Simulation summary

rearranged bare monoclinic HfO2(001) after adsorption of 8.5 HF/nm², 1.05 nm² cell by r2SCAN+rVV10 (remark: a rebuilt layer, which a real surface needn't reach) => mean Bader charge of added F bonded to 2 Hf -0.78 e, mean F-Hf bond distance for added F coordinated to 2 Hf 2.131 Å